First-principles data

compound  space group  theory  result
Pt2Pd2NiTi  No. 26  r²SCAN  field gradient Vzz (Ti) -1.78 ×10²¹ V/m²; field gradient's asymmetry (Ti) 0.32; quadrupole coupling size (Ti) 10.7 MHz; highest NQR line (Ti) 2.26 MHz; field gradient Vzz (Ni) -2.31 ×10²¹ V/m²; field gradient's asymmetry (Ni) 0.75
Sr6Co4O13  C2/m  r2SCAN+U  hole mass (at 15° from [101]) 2.9 m_e; hole mass (along b) 4.3 m_e; hole mass (at 31° from c) 9.4 m_e
MnHgAg2Cl6  No. 146  r2SCAN+U+rVV10 shifted to the HSE06 gap  refractive index at long wavelengths 2.00; electronic permittivity 3.98; refractive index at 589 nm 2.07; birefringence at long wavelengths 0.144; birefringence at 589 nm 0.178; onset of direct absorption at 1 per μm 2.83 eV
Tl2U2O7  C2/m  HSE06  calculated least direct gap 3.14 eV; calculated band gap with spin-orbit coupling 2.72 eV; calculated least direct gap with spin-orbit coupling 2.72 eV
Tl3Cr2SbSe6  C2/m  r2SCAN+rVV10  volume 24.7 Å³/atom
Mo2Ni6P3  Pmmn  r²SCAN  resistivity times mean free path along worst axis 29.0 ×10⁻¹⁶ Ω m²
Ni8Rh2Zn  C2/m  r²SCAN  magnetisation 0.65 T; spin polarisation at Fermi level -62 %
PtNi6Co2  No. 12  r²SCAN  magnetic moment 0.96 μB/atom
La3Ni7Au2  R-3m  r²SCAN  states at the Fermi level 0.59 per eV per atom
CsBiNb2O7  Pmc21  r²SCAN  electron effective mass 0.90 m_e
SnMg4La5  No. 123  r²SCAN  states at the Fermi level 0.87 per eV per atom
antimony pentafluoride  No. 15  r2SCAN+rVV10  electrons per atom (filled shells, Sb 5s) 0.6; band centre from the valence band top (filled shells, Sb 5s) -7.17 eV; electrons per atom (filled shells, Sb 5p) 0.8; band centre from the valence band top (filled shells, Sb 5p) -3.82 eV; electrons per atom (filled shells, F 2p) 5.5; band centre from the valence band top (filled shells, F 2p) -1.74 eV